Within r2SCAN+rVV10, a single W adatom on Pd-substituted Cu(111) (Pd in 1/4 of the top layer) (remark: the added element's arrangement is assumed) is found to have a distance to the nearest Cu atom (at the easiest hop's saddle) of 2.41 Å, a height above the clean surface's outermost atom (at the easiest hop's saddle) of 1.92 Å, a Bader charge (at the easiest hop's saddle) of 0.39 e and a magnitude of its Hirshfeld spin moment (at the easiest hop's saddle) of 3.58 μB.